Computed values

GaS (gallium monosulfide) (R-3m, rhombohedral)
functional: r2SCAN+rVV10
magnitude of e²qQ/h at the S site: 10.2 MHz
highest-frequency S NQR line: 5.08 MHz

La2Rh4Sb3Ti (P-4m2, tetragonal)
functional: r2SCAN meta-GGA
magnitude of e²qQ/h at the Ti site: 7.06 MHz
highest-frequency Ti NQR line: 1.51 MHz

HgInS (C2/m)
functional: r2SCAN+rVV10
magnitude of e²qQ/h at the S site: 7.01 MHz
highest-frequency S NQR line: 3.51 MHz

CrCs2Se3 (Cmcm, orthorhombic)
functional: r2SCAN+rVV10
magnitude of e²qQ/h at the Cr site: 19.5 MHz
highest-frequency Cr NQR line: 9.81 MHz

CuMnS2 (P-4m2, tetragonal)
functional: r2SCAN meta-GGA
magnitude of e²qQ/h at the Mn site: 0.792 MHz
highest-frequency Mn NQR line: 0.238 MHz
EFG tensor eigenvalue Vzz for S: -0.80 ×10²¹ V/m²
electric field gradient asymmetry η at the sulfur nucleus: 0.74
magnitude of e²qQ/h at the S site: 1.34 MHz
highest-frequency S NQR line: 0.730 MHz

NbSb2 (niobium diantimonide) (I4/mcm, tetragonal)
functional: r2SCAN meta-GGA
magnitude of e²qQ/h at the Sb site: 165 MHz
highest-frequency Sb NQR line: 44.5 MHz

Y3ScSb2 (Immm)
functional: r2SCAN+rVV10
magnitude of e²qQ/h at the Sb site: 23.8 MHz
highest-frequency Sb NQR line: 7.00 MHz

V3Cr2Al (P4/mmm)
functional: r2SCAN meta-GGA
magnitude of e²qQ/h at the Al site: 4.27 MHz
highest-frequency Al NQR line: 1.28 MHz

As2Mn3SiTi3 (P-62m, hexagonal)
functional: r2SCAN meta-GGA
magnitude of e²qQ/h at the As site: 16.0 MHz
highest-frequency As NQR line: 7.98 MHz

Hf2NZn (R-3m, rhombohedral)
functional: r2SCAN meta-GGA
magnitude of e²qQ/h at the Zn site: 32.6 MHz
highest-frequency Zn NQR line: 9.78 MHz
EFG tensor eigenvalue Vzz for N: -0.51 ×10²¹ V/m²
electric field gradient asymmetry η at the nitrogen nucleus: 0.00
magnitude of e²qQ/h at the N site: 0.254 MHz
highest-frequency N NQR line: 0.191 MHz

TaNbGe (Fmmm)
functional: r2SCAN meta-GGA
magnitude of e²qQ/h at the Nb site: 32.1 MHz
highest-frequency Nb NQR line: 5.01 MHz
EFG tensor eigenvalue Vzz for Ge: 12.7 ×10²¹ V/m²
electric field gradient asymmetry η at the germanium nucleus: 0.00
magnitude of e²qQ/h at the Ge site: 60.4 MHz
highest-frequency Ge NQR line: 10.1 MHz

C21H17NO (Pc, monoclinic)
functional: r2SCAN+rVV10
magnitude of e²qQ/h at the N site: 4.34 MHz
highest-frequency N NQR line: 3.43 MHz

CoH4Mg2 (Cmcm, orthorhombic)
functional: r2SCAN meta-GGA
magnitude of e²qQ/h at the Co site: 18.0 MHz
highest-frequency Co NQR line: 3.73 MHz

KLuW2O8 (KLuW) (C2/c, monoclinic)
functional: r2SCAN meta-GGA
magnitude of e²qQ/h at the Lu site: 1459 MHz
highest-frequency Lu NQR line: 313 MHz
EFG tensor eigenvalue Vzz for W: 28.7 ×10²¹ V/m²
electric field gradient asymmetry η at the tungsten nucleus: 0.82

B2BaS6Te2 (P-1, triclinic)
functional: r2SCAN+rVV10
magnitude of e²qQ/h at the B site: 2.15 MHz
highest-frequency B NQR line: 1.11 MHz
EFG tensor eigenvalue Vzz for Te: -83.8 ×10²¹ V/m²
electric field gradient asymmetry η at the tellurium nucleus: 0.13

Al3GeLa2 (P-6m2, hexagonal)
functional: r2SCAN meta-GGA
magnitude of e²qQ/h at the Ge site: 18.7 MHz
highest-frequency Ge NQR line: 3.12 MHz

La2Au3Zn4Al (P-4m2)
functional: r2SCAN meta-GGA
magnitude of e²qQ/h at the Al site: 7.62 MHz
highest-frequency Al NQR line: 2.29 MHz

CuFeO8P2Rb (P21/c, monoclinic)
functional: r2SCAN+U
magnitude of e²qQ/h at the Cu site: 93.6 MHz
highest-frequency Cu NQR line: 50.0 MHz
EFG tensor eigenvalue Vzz for Fe: 3.19 ×10²¹ V/m²
electric field gradient asymmetry η at the iron nucleus: 0.44

AlLiSSe (Cc, monoclinic)
functional: r2SCAN meta-GGA
magnitude of e²qQ/h at the S site: 11.1 MHz
highest-frequency S NQR line: 6.33 MHz

Bi2GaSr (P4/nmm, tetragonal)
functional: r2SCAN+rVV10
magnitude of e²qQ/h at the Ga site: 12.8 MHz
highest-frequency Ga NQR line: 6.41 MHz

Ga2K3Sb2 (Immm, orthorhombic)
functional: r2SCAN+rVV10
magnitude of e²qQ/h at the Sb site: 202 MHz
highest-frequency Sb NQR line: 57.9 MHz

HfNb3Ti (Cmcm, orthorhombic)
functional: r2SCAN meta-GGA
magnitude of e²qQ/h at the Ti site: 2.61 MHz
highest-frequency Ti NQR line: 0.560 MHz

BaBiGaO4 (P21/m)
functional: r2SCAN meta-GGA
magnitude of e²qQ/h at the Bi site: 602 MHz
highest-frequency Bi NQR line: 100 MHz
EFG tensor eigenvalue Vzz for Ga: -5.42 ×10²¹ V/m²
electric field gradient asymmetry η at the gallium nucleus: 0.14
magnitude of e²qQ/h at the Ga site: 22.4 MHz
highest-frequency Ga NQR line: 11.2 MHz

BiIn2Pd8 (P4/mmm, tetragonal)
functional: r2SCAN meta-GGA
magnitude of e²qQ/h at the Bi site: 268 MHz
highest-frequency Bi NQR line: 44.7 MHz

TaTe4Ti (P2/m, monoclinic)
functional: r2SCAN+rVV10
magnitude of e²qQ/h at the Ta site: 1385 MHz
highest-frequency Ta NQR line: 296 MHz

InMg2Pd (P63/mmc, hexagonal)
functional: r2SCAN meta-GGA
magnitude of e²qQ/h at the Pd site: 20.7 MHz
highest-frequency Pd NQR line: 6.20 MHz
EFG tensor eigenvalue Vzz for In: 23.6 ×10²¹ V/m²
electric field gradient asymmetry η at the indium nucleus: 0.00
magnitude of e²qQ/h at the In site: 440 MHz
highest-frequency In NQR line: 73.4 MHz

BiCs2HZn (P21/m, monoclinic)
functional: r2SCAN+rVV10
magnitude of e²qQ/h at the Bi site: 289 MHz
highest-frequency Bi NQR line: 46.9 MHz
EFG tensor eigenvalue Vzz for H: 0.59 ×10²¹ V/m²
electric field gradient asymmetry η at the hydrogen nucleus: 0.09
magnitude of e²qQ/h at the H site: 0.041 MHz
highest-frequency H NQR line: 0.032 MHz

GaGeLa (P3m1, trigonal)
functional: r2SCAN meta-GGA
magnitude of e²qQ/h at the Ga site: 11.5 MHz
highest-frequency Ga NQR line: 5.73 MHz
EFG tensor eigenvalue Vzz for Ge: -3.91 ×10²¹ V/m²
electric field gradient asymmetry η at the germanium nucleus: 0.00
magnitude of e²qQ/h at the Ge site: 18.5 MHz
highest-frequency Ge NQR line: 3.09 MHz

Au6GaGe (P-1, triclinic)
functional: r2SCAN meta-GGA
magnitude of e²qQ/h at the Ge site: 61.8 MHz
highest-frequency Ge NQR line: 10.0 MHz

Br6HNb (P-1, triclinic)
functional: r2SCAN+rVV10
magnitude of e²qQ/h at the H site: 0.036 MHz
highest-frequency H NQR line: 0.029 MHz

Ag3Bi2CsK2 (R-3m, rhombohedral)
functional: r2SCAN+rVV10
magnitude of e²qQ/h at the K site: 2.58 MHz
highest-frequency K NQR line: 1.29 MHz
EFG tensor eigenvalue Vzz for Ag: -16.5 ×10²¹ V/m²
electric field gradient asymmetry η at the silver nucleus: 0.13
EFG tensor eigenvalue Vzz for Bi: 22.1 ×10²¹ V/m²
electric field gradient asymmetry η at the bismuth nucleus: 0.00

BiO6ScSr2 (P21/c, monoclinic)
functional: r2SCAN meta-GGA
magnitude of e²qQ/h at the Bi site: 26.0 MHz
highest-frequency Bi NQR line: 4.17 MHz
EFG tensor eigenvalue Vzz for Sc: 0.32 ×10²¹ V/m²
electric field gradient asymmetry η at the scandium nucleus: 0.26
magnitude of e²qQ/h at the Sc site: 1.71 MHz
highest-frequency Sc NQR line: 0.364 MHz